DFT results

When HfTa2TiO8 (space group P2/m) (at 2.5 GPa) is calculated with HSE, the largest local magnetic moment (spin contribution) is 0.910 μ_B.
We ran r²SCAN on W3Zn3O8 (space group R-3m) and found that its density of states N(E) averaged over approximately E_F ± 0.4 eV is 0.281 states/eV per atom.
When Ga3Al2P2Sb3 (space group I-4m2) (+3% shear strain between [110] and [001]) is calculated with HSE, the mean NN distance is 2.497 Å, the shortest Al nearest-neighbour distance is 2.424 Å and the largest Al–ligand distance in the first coordination shell is 2.636 Å.
We ran LAK on intermetallic YPd2Pb2 (space group I4/mmm) (remark: doubtful: it relaxed to a cell whose proportions differ from the given one's by over 8%) and found that its average volume per atom is 25.3 Å^3/atom.